Calculated properties

| compound | symmetry | theory | result |
|---|---|---|---|
| LiTlCuF6 | P-31c, No. 163 | r²SCAN | effective hole mass parallel to the ab plane 7.4 mₑ |
| CaY2MoO6 | P1 | r²SCAN+U | hole effective mass at 6° from the normal to the ab plane 7.7 mₑ; m_h* (18° from b) 22 mₑ |
| rhombohedral Ca3SiO5 | R3m | r²SCAN | effective hole mass parallel to the ab plane 5.4 mₑ |
| Na4Zr2Ge3O12 | R-3c, No. 167 | r²SCAN | effective hole mass parallel to the ab plane 2.1 mₑ; c-axis hole mass m_h,c 7.2 mₑ |
| LiCa2C3H | P4/mbm, No. 127 | r²SCAN | effective hole mass parallel to the ab plane 0.28 mₑ; c-axis hole mass m_h,c 1.5 mₑ |
| C6H4N2S2 | P21/c | r²SCAN+rVV10 | effective mass of holes in the a direction 1.1 mₑ; effective hole mass parallel to b 12 mₑ |
| ordered Cs1.5Na0.5AgH3 | P-3m1, No. 164 | r²SCAN | effective hole mass parallel to the ab plane 1.0 mₑ; c-axis hole mass m_h,c 3.4 mₑ |
| Ba3ThF10 | Cmcm, No. 63 | r²SCAN | c-axis hole mass m_h,c 1.7 mₑ |
| V6O11F | P1, No. 1 | r²SCAN+U | hole mass along an axis tilted 20° from [1−10] 1.9 mₑ; hole mass along an axis tilted 9° from [110] 2.6 mₑ |
| CdICl2 | P-1, No. 2 | r²SCAN+rVV10 | hole mass along an axis tilted 15° from [1−10] 0.84 mₑ; hole mass along an axis tilted 11° from [110] 1.6 mₑ |
| YBr4 | C2/m, No. 12 | r²SCAN+rVV10 | m_h* along [10−1] 7.5 mₑ; hole mass along an axis tilted 13° from [101] 21 mₑ; effective hole mass parallel to b 43 mₑ |
| K2ScCrS4 | P2/m | r²SCAN | effective hole mass parallel to b 0.94 mₑ; effective hole mass along a direction 2° from the a axis 0.97 mₑ; hole effective mass at 2° from the normal to the ab plane 6.2 mₑ |